Relaxed structures from a DFT study of Ga substituting for Al at the Σ9 (221)[1-10] symmetric tilt grain boundary in fcc Al; one Ga atom per 0.48 nm² of boundary, pulled along its normal at 0 K with the lateral lattice held, 80-site bicrystal 5.6 Å across at its narrowest with boundaries 14 Å apart

They can include metastable forms, forms that only their symmetry keeps from distorting, and reference structures, such as a clean host or a free molecule. Many lattices were held, and may come from another functional. Learned potentials proposed many of the starting structures, and made any amorphous part.

A periodic cell (78 Al and 2 Ga atoms), relaxed in RPBE with the lattice held, which leaves a tensile stress of 4.5 GPa along z:
80
Lattice="5.7459 0 0 2.8729 8.6188 0 0 0 29.6114" pbc="T T T"
Ga 4.304 5.162 0.636
Al 7.178 5.18 0.641
Al 5.744 7.549 1.385
Al 2.867 7.55 1.385
Al 1.433 1.431 1.921
Al 4.306 1.425 1.938
Al 2.867 3.765 2.776
Al 5.745 3.765 2.774
Al 4.306 6.174 3.546
Al 7.179 6.167 3.523
Al 5.743 8.612 4.138
Al 8.616 8.613 4.137
Al 1.432 2.367 4.915
Al 4.305 2.368 4.921
Al 2.867 4.759 5.648
Al 5.742 4.759 5.646
Al 4.303 7.178 6.321
Al 7.177 7.179 6.314
Al 2.867 0.948 7.028
Al 5.74 0.949 7.029
Al 1.429 3.344 7.77
Al 4.302 3.345 7.772
Al 2.867 5.733 8.487
Al 5.74 5.734 8.479
Al 4.301 8.154 9.154
Al 7.176 8.154 9.152
Al 2.866 1.926 9.879
Al 5.738 1.926 9.886
Al 4.301 4.299 10.663
Al 7.173 4.299 10.664
Al 2.865 6.746 11.276
Al 5.738 6.74 11.253
Al 1.427 0.529 12.026
Al 4.305 0.529 12.026
Al 2.867 2.869 12.865
Al 5.74 2.861 12.885
Al 4.3 5.365 13.412
Al 7.176 5.365 13.413
Al 2.867 7.734 14.16
Ga 5.739 7.752 14.167
Al 1.437 3.419 15.447
Al 4.306 3.419 15.448
Al 2.871 1.06 16.212
Al 5.744 1.06 16.189
Al 4.301 7.196 16.786
Al 7.186 7.196 16.781
Al 2.871 4.836 17.548
Al 5.744 4.843 17.545
Al 1.433 2.448 18.341
Al 4.31 2.449 18.343
Al 2.87 0.011 18.97
Al 5.742 0.011 18.962
Al 4.307 6.239 19.714
Al 7.18 6.239 19.714
Al 2.871 3.855 20.448
Al 5.744 3.857 20.449
Al 1.436 1.435 21.13
Al 4.31 1.436 21.134
Al 2.873 7.658 21.833
Al 5.746 7.659 21.835
Al 4.31 5.267 22.578
Al 7.183 5.267 22.579
Al 2.872 2.871 23.279
Al 5.746 2.871 23.282
Al 1.438 0.449 23.964
Al 4.31 0.451 23.963
Al 2.875 6.687 24.699
Al 5.748 6.686 24.7
Al 1.439 4.296 25.449
Al 4.312 4.295 25.443
Al 2.873 1.857 26.069
Al 5.75 1.857 26.07
Al 4.312 8.081 26.869
Al 7.184 8.088 26.866
Al 2.869 5.728 27.629
Al 5.753 5.729 27.631
Al 1.438 3.244 28.219
Al 4.311 3.244 28.199
Al 2.875 0.885 28.967
Al 5.744 0.887 28.967

A periodic cell (78 Al and 2 Ga atoms), relaxed in RPBE with the lattice held, which leaves a tensile stress of 5.9 GPa along z:
80
Lattice="5.7459 0 0 2.8729 8.6188 0 0 0 30.4495" pbc="T T T"
Ga 4.304 5.107 0.619
Al 7.177 5.13 0.636
Al 2.867 7.503 1.476
Al 5.742 7.502 1.476
Al 1.433 1.389 1.985
Al 4.305 1.38 2.006
Al 2.867 3.742 2.846
Al 5.745 3.741 2.844
Al 7.178 6.129 3.648
Al 4.305 6.135 3.671
Al 2.868 8.591 4.256
Al 5.741 8.591 4.256
Al 1.431 2.359 5.046
Al 4.304 2.358 5.053
Al 2.868 4.746 5.824
Al 5.742 4.746 5.822
Al 4.303 7.175 6.497
Al 7.177 7.177 6.487
Al 2.866 0.956 7.214
Al 5.739 0.957 7.216
Al 1.429 3.349 7.998
Al 4.303 3.349 7.999
Al 2.865 5.748 8.728
Al 5.739 5.749 8.72
Al 4.299 8.179 9.392
Al 7.174 8.179 9.39
Al 2.864 1.947 10.161
Al 5.737 1.947 10.169
Al 4.3 4.334 10.956
Al 7.173 4.333 10.959
Al 5.736 6.79 11.542
Al 2.863 6.796 11.566
Al 1.425 0.566 12.371
Al 4.301 0.565 12.37
Al 2.866 2.926 13.207
Al 5.738 2.917 13.228
Al 4.301 5.422 13.737
Al 7.176 5.422 13.739
Al 2.866 7.793 14.576
Ga 5.738 7.816 14.597
Al 1.434 3.47 15.849
Al 4.304 3.47 15.848
Al 2.868 1.118 16.728
Al 5.742 1.11 16.688
Al 4.301 7.256 17.294
Al 7.184 7.256 17.291
Al 2.869 4.865 18.009
Al 5.741 4.871 18.009
Al 1.429 2.5 18.883
Al 4.308 2.5 18.885
Al 2.869 0.047 19.521
Al 5.742 0.048 19.506
Al 7.179 6.25 20.248
Al 4.305 6.251 20.251
Al 2.869 3.878 21.046
Al 5.742 3.88 21.05
Al 1.433 1.445 21.724
Al 4.308 1.446 21.729
Al 2.87 7.652 22.428
Al 5.744 7.652 22.429
Al 4.307 5.271 23.234
Al 7.181 5.271 23.235
Al 2.87 2.857 23.933
Al 5.745 2.859 23.938
Al 1.437 0.424 24.612
Al 4.309 0.426 24.616
Al 2.873 6.674 25.415
Al 5.747 6.672 25.413
Al 4.309 4.257 26.141
Al 1.437 4.256 26.156
Al 2.87 1.804 26.778
Al 5.75 1.804 26.779
Al 4.311 8.052 27.656
Al 7.183 8.058 27.655
Al 2.868 5.667 28.372
Al 5.751 5.667 28.369
Al 4.31 3.186 28.935
Al 1.437 3.194 28.975
Al 2.874 0.835 29.816
Al 5.743 0.835 29.814

A periodic cell (78 Al and 2 Ga atoms), relaxed in RPBE with the lattice held, which leaves a tensile stress of 6.6 GPa along z:
80
Lattice="5.7459 0 0 2.8729 8.6188 0 0 0 31.2875" pbc="T T T"
Ga 4.305 5.004 0.534
Al 7.178 5.023 0.555
Al 2.865 7.349 1.642
Al 5.743 7.347 1.641
Al 1.43 1.258 2.124
Al 4.302 1.255 2.135
Al 2.864 3.689 2.827
Al 5.743 3.688 2.827
Al 4.303 6.012 3.872
Al 7.176 6.009 3.858
Al 2.866 8.514 4.412
Al 5.739 8.513 4.41
Al 4.302 2.35 5.112
Al 1.429 2.35 5.104
Al 2.864 4.681 6.081
Al 5.738 4.681 6.079
Al 4.302 7.152 6.683
Al 7.175 7.153 6.678
Al 2.864 0.982 7.329
Al 5.738 0.982 7.328
Al 1.426 3.323 8.296
Al 4.3 3.324 8.295
Al 2.862 5.772 8.945
Al 5.736 5.772 8.942
Al 4.298 8.245 9.545
Al 7.172 8.246 9.543
Al 2.862 1.958 10.514
Al 5.735 1.956 10.523
Al 4.299 4.414 11.211
Al 7.172 4.413 11.213
Al 2.861 6.918 11.766
Al 5.734 6.917 11.753
Al 1.422 0.619 12.802
Al 4.301 0.618 12.802
Al 2.863 3.053 13.489
Al 5.736 3.05 13.5
Al 4.296 5.578 13.981
Al 7.174 5.577 13.983
Al 2.863 7.899 15.07
Ga 5.735 7.923 15.093
Al 1.433 3.546 16.114
Al 4.303 3.545 16.112
Al 2.868 1.32 17.331
Al 5.741 1.294 17.274
Al 4.302 7.414 17.78
Al 7.182 7.413 17.775
Al 2.87 4.933 18.29
Al 5.742 4.936 18.289
Al 1.428 2.692 19.535
Al 4.309 2.692 19.539
Al 5.741 0.147 20.045
Al 2.87 0.143 20.066
Al 4.305 6.232 20.628
Al 7.178 6.23 20.623
Al 2.869 3.98 21.799
Al 5.742 3.984 21.806
Al 1.431 1.473 22.315
Al 4.307 1.474 22.321
Al 2.868 7.593 22.87
Al 5.743 7.592 22.876
Al 4.305 5.333 24.037
Al 7.18 5.332 24.044
Al 2.867 2.832 24.591
Al 5.744 2.834 24.598
Al 1.433 0.323 25.107
Al 4.306 0.327 25.114
Al 2.869 6.695 26.289
Al 5.743 6.693 26.286
Al 4.305 4.164 26.846
Al 1.433 4.159 26.869
Al 2.866 1.615 27.374
Al 5.746 1.615 27.377
Al 4.306 7.99 28.622
Al 7.178 7.993 28.624
Al 2.866 5.513 29.137
Al 5.746 5.512 29.133
Al 1.432 3.012 29.64
Al 4.306 2.988 29.583
Al 2.869 0.761 30.8
Al 5.741 0.76 30.799

A periodic cell (78 Al and 2 Ga atoms), relaxed in RPBE with the lattice held, which leaves a tensile stress of 7.0 GPa along z:
80
Lattice="5.7459 0 0 2.8729 8.6188 0 0 0 32.1256" pbc="T T T"
Ga 4.306 4.943 0.452
Al 7.178 4.937 0.453
Al 2.861 7.119 1.859
Al 5.747 7.118 1.861
Al 1.432 1.058 2.188
Al 4.304 1.065 2.191
Al 2.861 3.587 2.694
Al 5.747 3.586 2.695
Al 4.303 5.768 4.132
Al 7.176 5.77 4.133
Al 2.869 8.388 4.543
Al 5.742 8.388 4.542
Al 1.43 2.356 5.024
Al 4.302 2.357 5.028
Al 2.865 4.534 6.444
Al 5.738 4.534 6.443
Al 4.305 7.115 6.857
Al 7.179 7.115 6.856
Al 2.867 1.066 7.316
Al 5.74 1.066 7.317
Al 1.429 3.241 8.728
Al 4.301 3.242 8.727
Al 2.863 5.81 9.19
Al 5.738 5.811 9.19
Al 4.304 8.391 9.601
Al 7.178 8.391 9.6
Al 2.868 1.949 11.014
Al 5.74 1.95 11.018
Al 4.302 4.536 11.503
Al 7.175 4.536 11.503
Al 2.867 7.155 11.911
Al 5.74 7.157 11.913
Al 1.425 0.721 13.348
Al 4.311 0.721 13.35
Al 2.868 3.242 13.855
Al 5.741 3.248 13.855
Al 4.298 5.807 14.185
Al 7.183 5.806 14.187
Al 2.869 7.99 15.591
Ga 5.741 7.983 15.594
Al 1.436 3.714 16.451
Al 4.307 3.713 16.451
Al 5.745 1.611 17.914
Al 2.872 1.653 17.989
Al 4.306 7.673 18.245
Al 7.181 7.672 18.239
Al 2.872 5.104 18.631
Al 5.746 5.1 18.636
Al 1.432 2.973 20.227
Al 4.315 2.973 20.228
Al 2.871 0.286 20.617
Al 5.742 0.299 20.586
Al 4.31 6.259 21.003
Al 7.184 6.256 21.001
Al 2.874 4.143 22.56
Al 5.746 4.15 22.566
Al 1.431 1.522 22.906
Al 4.307 1.522 22.912
Al 2.869 7.517 23.305
Al 5.744 7.515 23.315
Al 4.305 5.406 24.855
Al 7.181 5.403 24.864
Al 2.869 2.779 25.256
Al 5.746 2.779 25.262
Al 1.43 0.15 25.602
Al 4.303 0.157 25.609
Al 2.865 6.663 27.171
Al 5.739 6.66 27.168
Al 1.434 4.001 27.582
Al 4.305 4.014 27.552
Al 2.861 1.326 27.939
Al 5.744 1.325 27.941
Al 4.302 7.818 29.535
Al 7.175 7.814 29.541
Al 2.866 5.246 29.931
Al 5.741 5.244 29.926
Al 4.304 2.645 30.177
Al 1.431 2.687 30.251
Al 2.867 0.589 31.719
Al 5.739 0.586 31.719

A periodic cell (78 Al and 2 Ga atoms), relaxed in RPBE with the lattice held, which leaves a tensile stress of 7.5 GPa along z:
80
Lattice="5.7459 0 0 2.8729 8.6188 0 0 0 32.9637" pbc="T T T"
Ga 4.311 4.976 0.547
Al 7.183 5.008 0.57
Al 2.872 7.087 2.046
Al 5.75 7.088 2.048
Al 1.438 1.02 2.231
Al 4.311 1.026 2.242
Al 2.867 3.559 2.788
Al 5.753 3.558 2.788
Al 4.308 5.719 4.325
Al 7.18 5.72 4.327
Al 2.875 8.378 4.697
Al 5.747 8.378 4.697
Al 1.435 2.357 5.128
Al 4.308 2.358 5.133
Al 2.87 4.502 6.665
Al 5.744 4.503 6.666
Al 4.31 7.11 7.039
Al 7.184 7.11 7.037
Al 2.873 1.098 7.46
Al 5.745 1.095 7.459
Al 1.436 3.217 8.984
Al 4.309 3.216 8.985
Al 2.87 5.824 9.411
Al 5.744 5.826 9.411
Al 4.31 8.434 9.782
Al 7.184 8.437 9.781
Al 2.874 1.959 11.32
Al 5.746 1.96 11.324
Al 4.308 4.557 11.748
Al 7.18 4.555 11.749
Al 2.873 7.221 12.119
Al 5.746 7.224 12.12
Al 1.43 0.764 13.664
Al 4.317 0.766 13.667
Al 2.872 3.296 14.231
Al 5.745 3.303 14.236
Al 4.306 5.852 14.389
Al 7.184 5.852 14.392
Al 2.874 7.925 15.877
Ga 5.746 7.952 15.902
Al 1.438 3.893 16.88
Al 4.308 3.892 16.878
Al 2.874 1.992 18.649
Al 5.747 1.983 18.628
Al 4.31 7.981 18.609
Al 7.194 7.979 18.608
Al 2.877 5.361 19.046
Al 5.749 5.359 19.052
Al 1.438 3.236 20.898
Al 4.314 3.228 20.902
Al 5.754 0.42 21.145
Al 2.881 0.418 21.161
Al 4.317 6.361 21.455
Al 7.191 6.362 21.451
Al 2.876 4.293 23.255
Al 5.749 4.296 23.255
Al 1.442 1.583 23.504
Al 4.317 1.582 23.509
Al 2.88 7.485 23.825
Al 5.752 7.483 23.829
Al 4.309 5.429 25.597
Al 7.182 5.425 25.601
Al 2.874 2.71 25.914
Al 5.75 2.71 25.92
Al 1.441 -0.001 26.169
Al 4.313 0.001 26.171
Al 5.745 6.55 27.972
Al 2.871 6.554 27.97
Al 1.436 3.871 28.283
Al 4.308 3.875 28.263
Al 2.874 1.063 28.525
Al 5.751 1.063 28.526
Al 4.31 7.556 30.37
Al 7.183 7.553 30.378
Al 1.439 2.305 30.801
Al 4.312 2.298 30.78
Al 2.865 4.932 30.812
Al 5.749 4.932 30.807
Al 5.747 0.398 32.549
Al 2.876 0.396 32.551

A periodic cell (78 Al and 2 Ga atoms), relaxed in RPBE with the lattice held, which leaves a tensile stress of 7.7 GPa along z:
80
Lattice="5.7459 0 0 2.8729 8.6188 0 0 0 33.1732" pbc="T T T"
Ga 4.313 4.985 0.558
Al 7.185 5.016 0.59
Al 2.876 7.078 2.088
Al 5.753 7.079 2.09
Al 1.442 1.009 2.235
Al 4.315 1.016 2.246
Al 2.87 3.551 2.81
Al 5.757 3.551 2.81
Al 4.312 5.707 4.37
Al 7.185 5.712 4.372
Al 2.878 8.375 4.736
Al 5.75 8.374 4.736
Al 1.438 2.354 5.154
Al 4.311 2.355 5.16
Al 2.874 4.494 6.717
Al 5.748 4.496 6.716
Al 4.312 7.11 7.085
Al 7.185 7.111 7.084
Al 2.874 1.105 7.5
Al 5.747 1.104 7.5
Al 1.438 3.22 9.048
Al 4.311 3.22 9.047
Al 2.872 5.833 9.468
Al 5.746 5.835 9.467
Al 4.309 8.452 9.833
Al 7.183 8.453 9.832
Al 2.874 1.972 11.395
Al 5.746 1.973 11.402
Al 4.309 4.57 11.815
Al 7.181 4.568 11.813
Al 2.874 7.242 12.175
Al 5.746 7.245 12.177
Al 1.428 0.783 13.747
Al 4.314 0.783 13.747
Al 2.871 3.317 14.332
Al 5.744 3.324 14.34
Al 4.304 5.873 14.45
Al 7.183 5.872 14.453
Al 2.869 7.929 15.964
Ga 5.742 7.953 15.992
Al 1.431 3.908 17.003
Al 4.301 3.908 17.001
Al 4.301 8.004 18.725
Al 7.186 8.003 18.719
Al 2.868 2.017 18.797
Al 5.74 2.013 18.777
Al 2.869 5.384 19.175
Al 5.741 5.382 19.181
Al 4.307 3.248 21.054
Al 1.431 3.255 21.05
Al 2.872 0.43 21.305
Al 5.744 0.432 21.284
Al 4.308 6.374 21.591
Al 7.182 6.374 21.59
Al 2.867 4.303 23.414
Al 5.741 4.306 23.413
Al 1.434 1.59 23.655
Al 4.309 1.589 23.661
Al 2.871 7.49 23.971
Al 5.744 7.483 23.976
Al 4.3 5.431 25.763
Al 7.173 5.429 25.767
Al 2.866 2.706 26.077
Al 5.741 2.706 26.083
Al 4.306 8.611 26.326
Al 7.179 8.611 26.325
Al 2.86 6.543 28.148
Al 5.734 6.542 28.147
Al 4.3 3.866 28.435
Al 1.427 3.864 28.453
Al 2.866 1.05 28.686
Al 5.742 1.043 28.689
Al 4.299 7.536 30.555
Al 7.172 7.531 30.563
Al 4.304 2.275 30.947
Al 1.431 2.278 30.963
Al 2.853 4.911 31.015
Al 5.738 4.91 31.006
Al 2.871 0.381 32.744
Al 5.741 0.383 32.742
